1. In3PaF8 [Pm-3m]: DFT-r2SCAN number of electrons in occupied 5f states per Pa atom 1.3, Pa 5f-band center vs. VBM (occupied states) -3.96 eV, number of electrons in occupied 2p states per F atom 5.5, F 2p-band center vs. VBM (occupied states) -4.11 eV
2. NbPd2Pt4 [C2/m]: DFT-r2SCAN number of electrons in occupied 4d states per Nb atom 4.0, DOS-weighted average of E − EF over occupied Nb 4d states -3.44 eV, number of electrons in occupied 4d states per Pd atom 9.2, DOS-weighted average of E − EF over occupied Pd 4d states -3.35 eV, number of electrons in occupied 5d states per Pt atom 8.9, DOS-weighted average of E − EF over occupied Pt 5d states -3.45 eV
3. BaInN [C2/m]: r2SCAN+rVV10 number of electrons in occupied 2p states per N atom 3.6, DOS-weighted average of E − EF over occupied N 2p states -6.03 eV
4. CaLa2YRh [P4/mmm]: DFT-r2SCAN number of electrons in occupied 4d states per Rh atom 8.3, DOS-weighted average of E − EF over occupied Rh 4d states -3.20 eV
5. C10H15N9Zn [P-1]: r2SCAN+rVV10 number of electrons in occupied 1s states per H atom 0.7, H 1s-band center vs. VBM (occupied states) -5.67 eV
6. TaAgAl2 [P4/mmm]: DFT-r2SCAN number of electrons in occupied 5d states per Ta atom 4.2, DOS-weighted average of E − EF over occupied Ta 5d states -2.70 eV, number of electrons in occupied 4d states per Ag atom 9.7, DOS-weighted average of E − EF over occupied Ag 4d states -6.12 eV, number of electrons in occupied 3p states per Al atom 2.4, DOS-weighted average of E − EF over occupied Al 3p states -4.09 eV
7. C12H18BBrN3P [P-1]: r2SCAN+rVV10 number of electrons in occupied 3p states per P atom 2.5, P 3p-band center vs. VBM (occupied states) -4.27 eV, number of electrons in occupied 2p states per N atom 3.1, N 2p-band center vs. VBM (occupied states) -4.54 eV, number of electrons in occupied 4p states per Br atom 5.0, Br 4p-band center vs. VBM (occupied states) -2.27 eV
8. BaAuZn2Al [Imm2]: DFT-r2SCAN number of electrons in occupied 3p states per Al atom 3.0, DOS-weighted average of E − EF over occupied Al 3p states -2.54 eV
9. NaInGe2Cl6 [C2/c]: r2SCAN+rVV10 number of electrons in occupied 5s states per In atom 2.0, In 5s-band center vs. VBM (occupied states) -1.84 eV, number of electrons in occupied 5p states per In atom 0.7, number of electrons in occupied 4s states per Ge atom 1.8, Ge 4s-band center vs. VBM (occupied states) -5.55 eV, number of electrons in occupied 4p states per Ge atom 1.7
10. CaIrGa3 [I4mm]: DFT-r2SCAN number of electrons in occupied 5d states per Ir atom 8.2, DOS-weighted average of E − EF over occupied Ir 5d states -2.65 eV, number of electrons in occupied 4s states per Ga atom 1.2, DOS-weighted average of E − EF over occupied Ga 4s states -6.54 eV, number of electrons in occupied 4p states per Ga atom 2.2, DOS-weighted average of E − EF over occupied Ga 4p states -3.38 eV
11. CuAl2Si2O7F2 [Pnma]: r2SCAN+U number of electrons in occupied 3d states per Cu atom 9.2, Cu 3d-band center vs. VBM (occupied states) -2.86 eV, number of electrons in occupied 3p states per Al atom 0.6, Al 3p-band center vs. VBM (occupied states) -4.80 eV, number of electrons in occupied 3p states per Si atom 0.9, Si 3p-band center vs. VBM (occupied states) -4.64 eV
12. Ag4ClF3 [Pmmn]: DFT-r2SCAN number of electrons in occupied 4d states per Ag atom 9.9, Ag 4d-band center vs. VBM (occupied states) -1.98 eV, number of electrons in occupied 3p states per Cl atom 5.5, Cl 3p-band center vs. VBM (occupied states) -4.70 eV, number of electrons in occupied 2p states per F atom 5.7, F 2p-band center vs. VBM (occupied states) -3.93 eV
13. ZrRh [Pnma]: DFT-r2SCAN number of electrons in occupied 4d states per Zr atom 2.9, DOS-weighted average of E − EF over occupied Zr 4d states -2.64 eV, number of electrons in occupied 4d states per Rh atom 8.3, DOS-weighted average of E − EF over occupied Rh 4d states -3.00 eV
14. ScAgIn [P-6m2]: DFT-r2SCAN number of electrons in occupied 3d states per Sc atom 1.8, DOS-weighted average of E − EF over occupied Sc 3d states -1.54 eV, number of electrons in occupied 4d states per Ag atom 9.7, DOS-weighted average of E − EF over occupied Ag 4d states -5.21 eV, number of electrons in occupied 5s states per In atom 1.2, DOS-weighted average of E − EF over occupied In 5s states -6.00 eV
15. VMnRuAl [P4mm]: DFT-r2SCAN number of electrons in occupied 3p states per Al atom 2.4, DOS-weighted average of E − EF over occupied Al 3p states -4.00 eV
16. Cu3Au4Ga [Cmmm]: DFT-r2SCAN number of electrons in occupied 3d states per Cu atom 9.8, DOS-weighted average of E − EF over occupied Cu 3d states -2.88 eV, number of electrons in occupied 5d states per Au atom 9.7, DOS-weighted average of E − EF over occupied Au 5d states -4.49 eV, number of electrons in occupied 4s states per Ga atom 1.3, DOS-weighted average of E − EF over occupied Ga 4s states -6.53 eV